DFT results

According to PET-OMat-S (machine-learned potential), Pb3SnS3Se (#47) has a G_Hill of 24.82 GPa, a Hill-averaged Young's modulus of 63.70 GPa, a Γ-point frequency of the computational cell's topmost phonon branch of 197.6 cm⁻¹, a Poisson's ratio from the Hill-averaged bulk and shear moduli of 0.283, a longitudinal acoustic velocity (polycrystalline average) of 3.435 km s⁻¹ and an aggregate shear-wave velocity V_S of 1.889 km s⁻¹.

At the GGA-PBEsol level, Rb2TeS2 (Cmc21) (+3% biaxial strain in the (001) plane, other dimensions held) shows a strain energy of 7.594 meV per atom and an average in-plane normal stress (+ tensile, − compressive) of 1.212 GPa.

At the r²SCAN+rVV10 level, NiInSb (#216) shows a cell volume per atom of 19.8 Å³ per atom.

According to EAM (force field), Al2MoTi3 (#164) (remark: without LO-TO splitting) has a highest optical phonon frequency at Γ of 272 cm⁻¹.

According to GGA-PBEsol, LuNaO2 (#194) (-2% uniaxial deformation along [1-100]) has a strain energy of 3.753 meV per atom and a uniaxial stress (tension positive) of -4.575 GPa.

According to PBEsol+D3(BJ), HgRb2GeSe4 (#121) ((100) in-plane biaxial strain of -1.5%) has a strain energy of 2.585 meV per atom and an average in-plane normal stress (+ tensile, − compressive) of -1.018 GPa.

At the r²SCAN level, InSbS (#11) shows a direction-averaged hole mass m_h (harmonic mean) of 0.643 m₀.

At the LDA level, PdP2 (#15) (remark: doubtful: it includes the strain energy of another functional's geometry) shows a formation energy of -0.49 eV/atom.

At the PET-OMAD-S (machine-learned potential) level, SnSi5 (#44) (-4.5% uniaxial deformation along [001]) shows a cell volume per atom of 21.7 Å³ per atom.

At the GGA-PBEsol level, Pd2ScAg2 (#12) shows a formation energy of -0.46 eV/atom.

At the r²SCAN level, AgInCl4 (I-4) (at 1.5 GPa) shows a cell length a of 5.358 Å, a calculated density of 3.743 g/cm³, an average nearest-neighbor distance of 2.406 Å, a minimum first-shell distance around In of 2.378 Å, a maximum first-shell bond length around indium of 2.378 Å and a volumetric change of -11.20 %.

At the GGA-PBEsol level, ordered Hf0.5Zr0.5WV2Ge2 (#107) shows a cell volume per atom of 15.1 Å³ per atom.

At the GGA-PBEsol level, NiFePt2Ca4N2 (#139) ((001) in-plane biaxial strain of -1.6%) (remark: without LO-TO splitting) shows a highest optical phonon frequency at Γ of 851 cm⁻¹.

According to MS0, CdNi2Pt3 (#123) has an electronic density of states near the Fermi level (within about 0.2 eV) of 0.505 states/eV per atom, a spin polarization P close to the Fermi level of -39.98 % and a largest atomic spin magnetic moment of 1.114 μB.

At the r²SCAN level, Ga2Pt3Sr (#191) shows a formation energy of -0.95 eV/atom.

According to LDA, YMg6Ca (#187) has an electronic density of states near the Fermi level (within about 0.2 eV) of 0.711 states/eV per atom.